Simulation summary

Within MACE-MPA-0 (machine-learned potential), a (100)-oriented Cu$_{2}$GaBSe$_{4}$ surface in I$\bar{4}$ (13.3 Å film) is found to have a surface energy of 0.69 J/m².
Within PBEsol, a (001)-oriented Ru$_{3}$Ga$_{4}$ surface in C2/m (14.3 Å film) is found to have a surface energy of 1.61 J/m².
a (10$\bar{1}$1)-oriented Ag$_{4}$Te$_{3}$ surface in R$\bar{3}$m (7.2 Å film) was studied in PBEsol, where its surface energy equals 0.25 J/m².
a (10$\bar{1}$0)-oriented IrCo surface in P6$_{3}$/mmc (4.6 Å film) was studied in SevenNet-0 (machine-learned potential) (remark: not the ground state), where its surface energy equals 1.64 J/m².
a (11$\bar{2}$0)-oriented GaAlAs$_{2}$ surface in P3m1 (10.0 Å film) was studied in PET-OMat-S (machine-learned potential), where its surface energy equals 0.56 J/m².
a (001)-oriented C54 TiGe$_{2}$ surface in Fddd (6.6 Å film) was studied in PBEsol, where its surface energy equals 1.78 J/m².
a (11$\bar{2}$0)-oriented MnFeNi surface in P3m1 (3.6 Å film) was studied in PBEsol (remark: doubtful), where its surface energy equals 3.22 J/m².
a (11$\bar{2}$0)-oriented GaAlNP surface in R3m (5.1 Å film) was studied in r2SCAN, where its surface energy equals 0.79 J/m².